Calculated properties

NbV4Fe5 in No. 123 by PET-OMat-S (machine-learned potential) => G_VRH 74.82 GPa, polycrystalline Young's modulus (Hill) 200.2 GPa, elastic stiffness c11 300.9 GPa, elastic stiffness c12 149.7 GPa, elastic stiffness c13 162.7 GPa, elastic stiffness c33 305.5 GPa
InGaSSe in No. 31, (100)-oriented surface, 5.8 Å thick film by HSE06+D3(BJ) => theoretical direct band gap 1.275 eV
SrCaO4 in No. 12 by r2SCAN (remark: doubtful: it relaxed to a cell whose proportions differ from the given one's by over 8%) => electron effective mass 0.73 m_e
Pd3In2Sb, (110) film, about 12 Å thick (on the ordered crystal's own axes), with Ga for the outermost In by HSE06 => theoretical band gap 0.00 eV
Rh5CuAl4 in No. 123 by vdW-DF2 => D(E) averaged from about 0.4 eV below to about 0.4 eV above E_F 0.366 states/eV per atom
In5GaN3PAs2 in Cm by r2SCAN => density 5.923 g/cc, average nearest-neighbor distance 2.209 angstrom, length of lattice vector a 6.650 angstrom, unit cell dimension b 11.53 angstrom, unit cell dimension c 6.339 angstrom, conventional unit-cell parameter β 90.20 degrees
FeCoP4 in P2/m, Sb substituting for P (next to 2 Co, 1 Fe and 1 P), 1 in 16 by PBEsol => D(E) averaged from about 0.4 eV below to about 0.4 eV above E_F 0.270 states/eV per atom, spin polarisation in the vicinity of the Fermi level 18.57 %, M_tot per cell 1.403 μ_B, largest local magnetic moment (spin contribution) 0.518 μ_B
CoPtZn2 in No. 225, (110)-oriented surface, 6.2 Å thick film by HSE03 => theoretical band gap 0.00 eV
Ca2PdIn8 in No. 123, Ti on the Ca site, with 12.5% titanium by PBEsol => D(E) averaged from about 0.4 eV below to about 0.4 eV above E_F 0.442 states/eV per atom
WGa4 in No. 229, neutral W on the Ga site, 25-site supercell, μ_W at the W-rich limit by PET-OMat-S (machine-learned potential) => E_form 3.54 eV
KMgSbBr4Cl2 in No. 5 by r2SCAN => E_form -1.52 eV/atom
Hf6Zr2N in No. 225 by HSE06 => D(E) averaged from about 0.4 eV below to about 0.4 eV above E_F 0.783 states/eV per atom
La5PSb4 in No. 139, (110)-oriented surface, 12.7 Å thick film by HSEsol (remark: doubtful: it includes the strain energy of another functional's geometry) => E_surf 0.56 J m-2
SnGaF5 in No. 15, Bi on the Sn site, with 25% bismuth by PBEsol => M_tot per cell 1 μ_B, largest local magnetic moment (spin contribution) 0.174 μ_B
Ba3Sr3La2In8 in No. 139 by HSE06 => D(E) averaged from about 0.4 eV below to about 0.4 eV above E_F 0.513 states/eV per atom
CoPdNi2 in No. 8, neutral Ni on the Co site, supercell size: 36 atoms by SOGGA => D(E) averaged from about 0.4 eV below to about 0.4 eV above E_F 1.292 states/eV per atom, spin polarisation in the vicinity of the Fermi level -64.25 %, M_tot per cell 28.58 μ_B, largest local magnetic moment (spin contribution) 1.800 μ_B